Simulation summary

Compound & System & Theory & Remark & Result \\
\hline
amorphous Ga-Zn oxide (Ga:Zn = 2:1) & O atom (bonded to 2 Ga and 1 Zn at 1.84 to 2.02 Å), defect-free, quenched sample 1 & HSE06 on r²SCAN geometries & such values missed their lab check; a learned potential made the glass & ¹⁷O C_Q 5.19 MHz \\
amorphous InGaZnO4 of low density (4.75 g/cm³) & O atom (bonded to 2 In and 1 Ga; 3.49 Å from the defect) at an O vacancy holding one H (charge -1; as H on metal; the missing O was bonded to 3 In; nearest metals In at 1.6 Å, In at 1.9 Å, In at 2.1 Å, Zn at 3.0 Å and Zn at 3.3 Å) & LAK on r²SCAN geometries & such values missed their lab check; a learned potential made the glass; it may ionize in a larger cell; metals trap two of the electrons, and in HSE06 such forms are almost never as stable as charge +1 & ¹⁷O C_Q 2.96 MHz \\
amorphous In-Zn oxide (In:Zn = 2:1) & O atom (bonded to 3 In; 1.87 Å from the defect) at interstitial H (charge -1; as a hydroxyl; nearest metals Zn at 2.5 Å, Zn at 2.6 Å, In at 2.6 Å, In at 2.6 Å and In at 2.8 Å) & DFT (r2SCAN) & such values missed their lab check; a learned potential made the glass; it may ionize in a larger cell; metals trap two of the electrons, and in HSE06 such forms are almost never as stable as charge +1; includes a lasting rearrangement of the glass & ¹⁷O C_Q 3.86 MHz; quadrupolar asymmetry parameter η$_{Q}$ 0.60 \\
a-InGaZnO (In:Ga:Zn = 1:1:2) & O atom (bonded to 2 Ga and 2 Zn; 2.61 Å from the defect) at interstitial H (charge -1; as H on metal; nearest metals Zn at 1.6 Å, Zn at 1.9 Å, Zn at 2.6 Å, Ga at 2.8 Å and Zn at 3.2 Å) & DFT (r2SCAN) & such values missed their lab check; a learned potential made the glass; usually not the lowest form at this charge & ¹⁷O C_Q 2.81 MHz; quadrupolar asymmetry parameter η$_{Q}$ 0.50 \\
a-InGaZnO (In:Ga:Zn = 4:2:3) & O atom (neighbours In at 2.01 Å (which has 5 O), In at 2.12 Å (6 O), In at 2.20 Å (5 O); 2.64 Å from the defect) at an O vacancy holding one H (charge -1; as H on metal; the missing O was bonded to 2 In and 1 Ga; nearest metals In at 1.9 Å, In at 2.1 Å, Ga at 2.9 Å, In at 3.1 Å and Ga at 3.2 Å) & HSE06 on r²SCAN geometries & such values missed their lab check; a learned potential made the glass; it may ionize in a larger cell; metals trap two of the electrons, and in HSE06 such forms are almost never as stable as charge +1; includes a lasting rearrangement of the glass & ¹⁷O C_Q 5.69 MHz; quadrupolar asymmetry parameter η$_{Q}$ 0.55 \\
non-crystalline In-Zn oxide of metal composition In:Zn = 1:2 & O atom (bonded to 2 In and 2 Zn at 1.94 to 2.34 Å), defect-free, quenched sample 2 & r²SCAN with semicore states & such values missed their lab check; a learned potential made the glass; the sign means little, as η is near 1 & ¹⁷O C_Q -2.03 MHz \\
amorphous In2O3 & O atom (bonded to 3 In; 2.65 Å from the defect) at interstitial H (charge +1; as a hydroxyl; nearest metals In at 2.7 Å, In at 2.7 Å, In at 2.7 Å, In at 2.8 Å and In at 2.9 Å) & DFT (r2SCAN) & such values missed their lab check; a learned potential made the glass & ¹⁷O C_Q 4.96 MHz; quadrupolar asymmetry parameter η$_{Q}$ 0.47 \\
amorphous Ga$_{2}$O$_{3}$ & O atom (bonded to 3 Ga; 3.09 Å from the defect) (the lower in coupling of 2 such) at an O vacancy (charge +2; the missing O was bonded to 3 Ga; nearest metals Ga at 2.6 Å, Ga at 2.8 Å, Ga at 2.8 Å, Ga at 3.0 Å and Ga at 3.2 Å) & DFT (r2SCAN) & such values missed their lab check; a learned potential made the glass & ¹⁷O C_Q 6.52 MHz; quadrupolar asymmetry parameter η$_{Q}$ 0.30 \\
amorphous In-Ga-Zn oxide (In:Ga:Zn = 10:1:1) & O atom (bonded to 3 In; to 4 In without the defect; 2.26 Å from the defect) at an O vacancy (charge +2; the missing O was bonded to 3 In and 1 Zn; nearest metals Zn at 2.1 Å, In at 2.2 Å, In at 2.3 Å, In at 2.3 Å and Ga at 3.4 Å) & LAK on r²SCAN geometries & such values missed their lab check; a learned potential made the glass & ¹⁷O C_Q 3.49 MHz \\
a-InGaZnO (In:Ga:Zn = 5:1:6) & O atom (bonded to 1 In and 2 Ga; 3.41 Å from the defect) at an O vacancy holding one H (charge -1; as H on metal; the missing O was bonded to 2 In and 2 Zn; nearest metals Zn at 2.0 Å, Zn at 2.1 Å, In at 2.1 Å, In at 2.3 Å and In at 3.7 Å) & DFT (r2SCAN) & such values missed their lab check; a learned potential made the glass; metals trap two of the electrons, and in HSE06 such forms are almost never as stable as charge +1; includes a lasting rearrangement of the glass & ¹⁷O C_Q 5.82 MHz; quadrupolar asymmetry parameter η$_{Q}$ 0.19 \\
amorphous In-Ga-Zn oxide (In:Ga:Zn = 2:1:1) & O atom (bonded to 4 In; 3.69 Å from the defect) at an O vacancy (charge 0; the missing O was bonded to 4 In; nearest metals In at 1.9 Å, In at 2.2 Å, In at 2.6 Å, In at 2.7 Å and Zn at 3.2 Å) & HSE06 on r²SCAN geometries & such values missed their lab check; a learned potential made the glass & ¹⁷O C_Q -1.46 MHz \\
a-InGaZnO (In:Ga:Zn = 1:3:6) & O atom (bonded to 1 In and 3 Zn; 2.79 Å from the defect) at an O vacancy holding one H (charge -1; as H on metal; the missing O was bonded to 2 Ga and 2 Zn; nearest metals Ga at 1.3 Å, Zn at 1.8 Å, Zn at 2.0 Å, Zn at 3.1 Å and Ga at 3.6 Å) & HSE06 on r²SCAN geometries & such values missed their lab check; a learned potential made the glass; metals trap two of the electrons, and in HSE06 such forms are almost never as stable as charge +1; includes a lasting rearrangement of the glass & ¹⁷O C_Q 3.89 MHz \\
amorphous In-Ga-Zn oxide (In:Ga:Zn = 3:1:2) & O atom (of a hydroxyl; neighbours Ga at 1.91 Å (which has 5 O), Zn at 2.02 Å (4 O); H at 0.989 Å; 0.99 Å from the defect) at interstitial H (charge -1; as a hydroxyl; nearest metals Zn at 2.3 Å, Ga at 2.4 Å, Zn at 2.7 Å, In at 2.8 Å and Ga at 2.8 Å) & DFT (r2SCAN) & such values missed their lab check; a learned potential made the glass; it may ionize in a larger cell; metals trap two of the electrons, and in HSE06 such forms are almost never as stable as charge +1; includes a lasting rearrangement of the glass & ¹⁷O C_Q -4.91 MHz; quadrupolar asymmetry parameter η$_{Q}$ 0.28 \\
amorphous Ga-Zn oxide (Ga:Zn = 1:5) & O atom (bonded to 4 Zn; 3.51 Å from the defect) at an O vacancy (charge +2; the missing O was bonded to 1 Ga and 3 Zn; nearest metals Zn at 2.1 Å, Zn at 2.2 Å, Zn at 2.3 Å, Ga at 2.4 Å and Zn at 3.5 Å) & HSE06 on r²SCAN geometries & such values missed their lab check; a learned potential made the glass; includes a lasting rearrangement of the glass & ¹⁷O C_Q -2.94 MHz \\
amorphous In-Ga-Zn oxide (In:Ga:Zn = 2:1:2) & O atom (bonded to 3 In and 1 Zn; 3.96 Å from the defect) at an O vacancy (charge +2; the missing O was bonded to 1 Ga and 3 Zn; nearest metals Ga at 2.1 Å, Zn at 2.2 Å, Zn at 2.3 Å, Zn at 2.7 Å and Zn at 3.2 Å) & LAK on r²SCAN geometries & such values missed their lab check; a learned potential made the glass; includes a lasting rearrangement of the glass; the sign means little, as η is near 1 & ¹⁷O C_Q -1.84 MHz \\
amorphous In-Ga oxide (In:Ga = 1:5) & O atom (bonded to 4 Ga; 3.03 Å from the defect) at interstitial H (charge +1; as a hydroxyl; nearest metals Ga at 2.3 Å, Ga at 2.6 Å, Ga at 2.6 Å, Ga at 2.7 Å and Ga at 2.9 Å) & HSE06 on r²SCAN geometries & such values missed their lab check; a learned potential made the glass & ¹⁷O C_Q -1.66 MHz \\
a-InGaZnO (In:Ga:Zn = 1:1:4) & O atom (bonded to 1 Ga and 3 Zn; 3.97 Å from the defect) at interstitial H (charge -1; as H on metal; nearest metals In at 1.8 Å, Ga at 2.4 Å, Zn at 2.6 Å, Zn at 2.7 Å and Ga at 3.3 Å) & HSE06 on r²SCAN geometries & such values missed their lab check; a learned potential made the glass; usually not the lowest form at this charge & ¹⁷O C_Q -2.54 MHz \\
non-crystalline In-Ga oxide of metal composition In:Ga = 1:1 & O atom (bonded to 2 In and 1 Ga; 2.56 Å from the defect) at interstitial H (charge -1; as H on metal; nearest metals In at 1.9 Å, In at 2.0 Å, Ga at 2.6 Å, In at 2.9 Å and Ga at 3.4 Å) & LAK on r²SCAN geometries & such values missed their lab check; a learned potential made the glass; usually not the lowest form at this charge; includes a lasting rearrangement of the glass & ¹⁷O C_Q 5.24 MHz \\
amorphous In-Zn oxide (In:Zn = 1:5) & O atom (bonded to 1 In and 3 Zn; 3.51 Å from the defect) at an O vacancy (charge +2; the missing O was bonded to 3 In; nearest metals In at 2.1 Å, In at 2.3 Å, In at 2.9 Å, Zn at 2.9 Å and Zn at 3.1 Å) & HSE06 on r²SCAN geometries & such values missed their lab check; a learned potential made the glass; includes a lasting rearrangement of the glass & ¹⁷O C_Q 1.87 MHz \\
a-InGaZnO (In:Ga:Zn = 1:4:1) & O atom (bonded to 1 In and 2 Ga; 3.47 Å from the defect) at an O vacancy holding two H (charge 0; as two H on metals; the missing O was bonded to 1 In and 2 Ga; nearest metals Ga at 2.1 Å, Ga at 2.4 Å, In at 2.5 Å, Ga at 2.9 Å and Ga at 3.3 Å) & LAK on r²SCAN geometries & such values missed their lab check; a learned potential made the glass & ¹⁷O C_Q 3.68 MHz \\
a-InGaZnO (In:Ga:Zn = 3:1:1) & O atom (bonded to 2 In and 1 Zn; 3.29 Å from the defect) at an O vacancy holding one H (charge +1; as H on metal; the missing O was bonded to 1 In and 3 Zn; nearest metals Zn at 2.0 Å, Zn at 2.1 Å, Zn at 2.4 Å, In at 2.5 Å and In at 3.0 Å) & DFT (r2SCAN) & such values missed their lab check; a learned potential made the glass & ¹⁷O C_Q 3.37 MHz; quadrupolar asymmetry parameter η$_{Q}$ 0.56 \\
a-InGaZnO (In:Ga:Zn = 1:3:2) & O atom (bonded to 1 In, 1 Ga and 1 Zn; to 1 In, 1 Ga and 2 Zn without the defect; 2.39 Å from the defect) at an O vacancy (charge +2; the missing O was bonded to 2 In, 1 Ga and 1 Zn; nearest metals In at 2.1 Å, Ga at 2.2 Å, Zn at 2.5 Å, Zn at 3.6 Å and In at 3.6 Å) & DFT (r2SCAN) & such values missed their lab check; a learned potential made the glass & ¹⁷O C_Q 5.14 MHz; quadrupolar asymmetry parameter η$_{Q}$ 0.58 \\
non-crystalline In-Zn oxide of metal composition In:Zn = 1:3 & O atom (bonded to 1 In and 3 Zn at 1.91 to 2.16 Å) (the 2nd highest in coupling of 3 such), defect-free, quenched sample 4 & LAK on r²SCAN geometries & such values missed their lab check; a learned potential made the glass & ¹⁷O C_Q 1.31 MHz \\
non-crystalline In-Zn oxide of metal composition In:Zn = 1:1 & O atom (bonded to 3 In and 1 Zn; 2.04 Å from the defect) at interstitial H (charge -1; as a hydroxyl; nearest metals In at 2.6 Å, In at 2.6 Å, Zn at 2.7 Å, In at 2.7 Å and Zn at 2.7 Å) & DFT (r2SCAN) & such values missed their lab check; a learned potential made the glass; the structure isn't a minimum in HSE06; it may ionize in a larger cell; metals trap two of the electrons, and in HSE06 such forms are almost never as stable as charge +1; includes a lasting rearrangement of the glass & ¹⁷O C_Q 4.41 MHz; quadrupolar asymmetry parameter η$_{Q}$ 0.60 \\